First-principles data

Task: estimate the DFT (r2SCAN) result for hexagonal ErLiGe (P-62m).
Answer: interband part of Im ε(ω) at a photon energy of 0.5 eV 13, interband part of Im ε(ω) at a photon energy of 0.75 eV 7.8, interband part of Im ε(ω) at a photon energy of 1 eV 9.4, interband part of Im ε(ω) at a photon energy of 1.25 eV 13, interband part of Im ε(ω) at a photon energy of 1.5 eV 16 and interband part of Im ε(ω) at a photon energy of 2 eV 22

Q: What does DFT (r2SCAN) give for cubic RuCrNbTa (F-43m)?
A: The interband part of Im ε(ω) at a photon energy of 0.5 eV is 25, the interband part of Im ε(ω) at a photon energy of 0.75 eV is 53, the interband part of Im ε(ω) at a photon energy of 1 eV is 31, the interband part of Im ε(ω) at a photon energy of 1.25 eV is 40, the interband part of Im ε(ω) at a photon energy of 1.5 eV is 51 and the interband part of Im ε(ω) at a photon energy of 2 eV is 46.

Task: estimate the DFT (r2SCAN) result for CaCuP2 (Fmm2).
Answer: interband part of Im ε(ω) at a photon energy of 0.5 eV 31, interband part of Im ε(ω) at a photon energy of 0.75 eV 17, interband part of Im ε(ω) at a photon energy of 1 eV 15, interband part of Im ε(ω) at a photon energy of 1.25 eV 14, interband part of Im ε(ω) at a photon energy of 1.5 eV 12 and interband part of Im ε(ω) at a photon energy of 2 eV 5.6

Q: What does DFT (r2SCAN) give for hexagonal Fe3YSi2 (P63/mmc)?
A: The interband part of Im ε(ω) at a photon energy of 0.5 eV is 51, the interband part of Im ε(ω) at a photon energy of 0.75 eV is 42, the interband part of Im ε(ω) at a photon energy of 1 eV is 33, the interband part of Im ε(ω) at a photon energy of 1.25 eV is 21, the interband part of Im ε(ω) at a photon energy of 1.5 eV is 20 and the interband part of Im ε(ω) at a photon energy of 2 eV is 18.

Q: What does DFT (r2SCAN) give for rhombohedral Zn12Pd5La2 (R-3m)?
A: The interband part of Im ε(ω) at a photon energy of 3 eV is 9.0 and the interband part of Im ε(ω) at a photon energy of 5 eV is 6.2.

Task: estimate the DFT (r2SCAN) result for orthorhombic Pt6B (Fddd).
Answer: interband part of Im ε(ω) at a photon energy of 0.5 eV 111, interband part of Im ε(ω) at a photon energy of 0.75 eV 56, interband part of Im ε(ω) at a photon energy of 1 eV 37, interband part of Im ε(ω) at a photon energy of 1.25 eV 27, interband part of Im ε(ω) at a photon energy of 1.5 eV 22 and interband part of Im ε(ω) at a photon energy of 2 eV 17

Q: What does DFT (r2SCAN) give for orthorhombic In9Pt2Ba3 (Immm)?
A: The interband part of Im ε(ω) at a photon energy of 0.5 eV is 69, the interband part of Im ε(ω) at a photon energy of 0.75 eV is 49, the interband part of Im ε(ω) at a photon energy of 1 eV is 40, the interband part of Im ε(ω) at a photon energy of 1.25 eV is 27, the interband part of Im ε(ω) at a photon energy of 1.5 eV is 24 and the interband part of Im ε(ω) at a photon energy of 2 eV is 20.

Q: What does DFT (r2SCAN) give for rhombohedral Y8CAs3Se4 (R-3m)?
A: The interband part of Im ε(ω) at a photon energy of 3 eV is 5.6 and the interband part of Im ε(ω) at a photon energy of 5 eV is 8.2.

Q: What does DFT (r2SCAN) give for tetragonal Sn3Pd12Te (P4/mmm)?
A: The interband part of Im ε(ω) at a photon energy of 3 eV is 11 and the interband part of Im ε(ω) at a photon energy of 5 eV is 6.0.

Q: What does DFT (r2SCAN) give for orthorhombic Ga9Ni2Y3 (Immm)?
A: The interband part of Im ε(ω) at a photon energy of 3 eV is 18 and the interband part of Im ε(ω) at a photon energy of 5 eV is 10.

Q: What does DFT (r2SCAN) give for tetragonal Os2CeSi2 (I4/mmm)?
A: The interband part of Im ε(ω) at a photon energy of 3 eV is 12 and the interband part of Im ε(ω) at a photon energy of 5 eV is 9.5.

Q: What does DFT (r2SCAN) give for HfNi4Au (F-43m)?
A: The interband part of Im ε(ω) at a photon energy of 3 eV is 12 and the interband part of Im ε(ω) at a photon energy of 5 eV is 9.0.

Q: What does DFT (r2SCAN) give for tetragonal AuCu6Pt (P4/mmm)?
A: The interband part of Im ε(ω) at a photon energy of 0.5 eV is 59, the interband part of Im ε(ω) at a photon energy of 0.75 eV is 79, the interband part of Im ε(ω) at a photon energy of 1 eV is 39, the interband part of Im ε(ω) at a photon energy of 1.25 eV is 23, the interband part of Im ε(ω) at a photon energy of 1.5 eV is 21 and the interband part of Im ε(ω) at a photon energy of 2 eV is 14.

Task: estimate the DFT (r2SCAN) result for rhombohedral GaZnNiSr (R3m).
Answer: interband part of Im ε(ω) at a photon energy of 0.5 eV 59, interband part of Im ε(ω) at a photon energy of 0.75 eV 31, interband part of Im ε(ω) at a photon energy of 1 eV 18, interband part of Im ε(ω) at a photon energy of 1.25 eV 14, interband part of Im ε(ω) at a photon energy of 1.5 eV 10 and interband part of Im ε(ω) at a photon energy of 2 eV 8.6

Q: What does DFT (r2SCAN) give for La2IrPd3Ge4 (P4mm)?
A: The interband part of Im ε(ω) at a photon energy of 3 eV is 8.4 and the interband part of Im ε(ω) at a photon energy of 5 eV is 8.2.

Q: What does DFT (r2SCAN) give for tetragonal BeCu2GeSe4 (I-42m)?
A: The interband part of Im ε(ω) at a photon energy of 3 eV is 3.0 and the interband part of Im ε(ω) at a photon energy of 5 eV is 8.9.

Q: What does DFT (r2SCAN) give for tetragonal ZnPd7 (I4/mmm)?
A: The interband part of Im ε(ω) at a photon energy of 0.5 eV is 113, the interband part of Im ε(ω) at a photon energy of 0.75 eV is 63, the interband part of Im ε(ω) at a photon energy of 1 eV is 41, the interband part of Im ε(ω) at a photon energy of 1.25 eV is 31, the interband part of Im ε(ω) at a photon energy of 1.5 eV is 26 and the interband part of Im ε(ω) at a photon energy of 2 eV is 18.

Q: What does DFT (r2SCAN) give for Nb2Ni3Ir3 (Pmmm)?
A: The interband part of Im ε(ω) at a photon energy of 0.5 eV is 67, the interband part of Im ε(ω) at a photon energy of 0.75 eV is 53, the interband part of Im ε(ω) at a photon energy of 1 eV is 38, the interband part of Im ε(ω) at a photon energy of 1.25 eV is 38, the interband part of Im ε(ω) at a photon energy of 1.5 eV is 41 and the interband part of Im ε(ω) at a photon energy of 2 eV is 46.

Task: estimate the DFT (r2SCAN) result for rhombohedral Sc8OSe4S3 (R-3m).
Answer: interband part of Im ε(ω) at a photon energy of 0.5 eV 76, interband part of Im ε(ω) at a photon energy of 0.75 eV 27, interband part of Im ε(ω) at a photon energy of 1 eV 20, interband part of Im ε(ω) at a photon energy of 1.25 eV 16, interband part of Im ε(ω) at a photon energy of 1.5 eV 15 and interband part of Im ε(ω) at a photon energy of 2 eV 9.9

Q: What does DFT (r2SCAN) give for Ho2Ni3B6 (Cmmm)?
A: The interband part of Im ε(ω) at a photon energy of 3 eV is 12 and the interband part of Im ε(ω) at a photon energy of 5 eV is 6.2.

Q: What does DFT (r2SCAN) give for HfRh4Zn2In (P4/mmm)?
A: The interband part of Im ε(ω) at a photon energy of 0.5 eV is 24, the interband part of Im ε(ω) at a photon energy of 0.75 eV is 24, the interband part of Im ε(ω) at a photon energy of 1 eV is 25, the interband part of Im ε(ω) at a photon energy of 1.25 eV is 25, the interband part of Im ε(ω) at a photon energy of 1.5 eV is 25 and the interband part of Im ε(ω) at a photon energy of 2 eV is 21.

Task: estimate the DFT (r2SCAN) result for orthorhombic IrNi2 (Immm).
Answer: interband part of Im ε(ω) at a photon energy of 0.5 eV 95, interband part of Im ε(ω) at a photon energy of 0.75 eV 88, interband part of Im ε(ω) at a photon energy of 1 eV 70, interband part of Im ε(ω) at a photon energy of 1.25 eV 53, interband part of Im ε(ω) at a photon energy of 1.5 eV 46 and interband part of Im ε(ω) at a photon energy of 2 eV 29

Task: estimate the DFT (r2SCAN) result for tetragonal Mo3Zr (P4/mmm).
Answer: interband part of Im ε(ω) at a photon energy of 0.5 eV 43, interband part of Im ε(ω) at a photon energy of 0.75 eV 38, interband part of Im ε(ω) at a photon energy of 1 eV 35, interband part of Im ε(ω) at a photon energy of 1.25 eV 34, interband part of Im ε(ω) at a photon energy of 1.5 eV 32 and interband part of Im ε(ω) at a photon energy of 2 eV 24

Q: What does r²SCAN+rVV10 give for Hg2SnSiAs4 (I-4)?
A: The interband part of Im ε(ω) at a photon energy of 3 eV is 14 and the interband part of Im ε(ω) at a photon energy of 5 eV is 9.6.